Calculated properties

Within HSE06, Co8Ni [I4/mmm] is found to have an E_f of -0.16 eV/atom.
In7P4As3 [R3m] (R3m order with 14% unlike pairs) was studied in r²SCAN, where its E_f equals -0.37 eV/atom.
Within PBEsol, KScHfTiO6 [F-43m] is found to have an E_f of -2.78 eV/atom.
Within LAK, KAu2PO4 [I-42m] (remark: doubtful: it includes the strain energy of another functional's geometry) is found to have an E_f of -1.42 eV/atom.
Within RPA@r2SCAN, Mo2Co3Al [P4/mmm] is found to have an E_f of -0.10 eV/atom.
Within rev-vdW-DF2, FeV2S6 [C2/m] is found to have an E_f of -0.87 eV/atom.
ZrPtSb [Pnma] was studied in PET-OMat-S (machine-learned potential), where its E_f equals -0.75 eV/atom.
In4NP2Sb [P3m1] (P3m1 order with 30% unlike pairs) was studied in PBEsol, where its E_f equals 0.06 eV/atom.
BaCa2Cd [Cmcm] was studied in r²SCAN, where its E_f equals -0.18 eV/atom.
Within LDA, FeCd2Al3Ga3 [P-62m] (remark: doubtful: it includes the strain energy of another functional's geometry) is found to have an E_f of -0.02 eV/atom.
Within SOGGA, FePtSe [P-3m1] (remark: doubtful: it includes the strain energy of another functional's geometry) is found to have an E_f of -0.01 eV/atom.
CBrN [R3m] was studied in LDA, where its E_f equals 0.41 eV/atom. In the lab, CBrN (Pmmn) shows a formation enthalpy of 33.58 kcal/mol, or 0.4854 eV/atom (298 K).
Within optPBE-vdW, Sn2Ge6Se6TeS [Imm2] (remark: doubtful: it includes the strain energy of another functional's geometry) is found to have an E_f of -0.27 eV/atom.
Within PET-MAD-S 1.6 (machine-learned potential), Ag2SbGaTe4 [Ama2] is found to have an E_f of -0.13 eV/atom.
Within r²SCAN, Cd5Hg2S6Se [R3m] is found to have an E_f of -0.62 eV/atom.
Within r²SCAN, Ni5AgSe [P4/mmm] is found to have an E_f of 0.15 eV/atom.
Within LDA, TiSn3S8 [R-3m] (remark: doubtful: it includes the strain energy of another functional's geometry) is found to have an E_f of -0.67 eV/atom.
Within SG4, WAu5 [P-62m] (remark: doubtful: it includes the strain energy of another functional's geometry) is found to have an E_f of 0.26 eV/atom.
Within r²SCAN, Ga2Al2NSb3 [Cm] is found to have an E_f of -0.18 eV/atom.
Within LDA, Ti3Te4 [R-3m] is found to have an E_f of -0.44 eV/atom.
Within rSCAN, V3Re3Sb2 [R32] (remark: doubtful: it includes the strain energy of another functional's geometry) is found to have an E_f of 0.06 eV/atom.
Within PBEsol, CsNaLiSb [P21/m] is found to have an E_f of -0.45 eV/atom.
Within PBEsol, Co4Pt5Zn [P4/mmm] is found to have an E_f of -0.16 eV/atom.
Sn8S3Se4Te [P4/mmm] was studied in HSE06 (remark: doubtful: it includes the strain energy of another functional's geometry), where its E_f equals -0.33 eV/atom.
Zr6GeSb [Pm-3] was studied in PBEsol, where its E_f equals -0.45 eV/atom.
Within HSE06, Si4CSn3 [Pmm2] (remark: doubtful: it includes the strain energy of another functional's geometry) is found to have an E_f of 0.41 eV/atom.
Within LDA, MgMnCuPt [F-43m] (remark: not the ground state) is found to have an E_f of -0.15 eV/atom.
Within HSE06, MoCoPt6 [P4/mmm] (remark: not the ground state; doubtful: it includes the strain energy of another functional's geometry) is found to have an E_f of -0.31 eV/atom.
Within LDA, In2B2PAs3 [Cm] (remark: doubtful: it includes the strain energy of another functional's geometry) is found to have an E_f of 0.18 eV/atom.
TiV2C2 [R-3m] was studied in BEEF-vdW, where its E_f equals -0.65 eV/atom.
Within r²SCAN, V3Zn2 [I4/mmm] is found to have an E_f of -0.05 eV/atom.
Within PBEsol, Co7Rh [Imm2] is found to have an E_f of 0.03 eV/atom.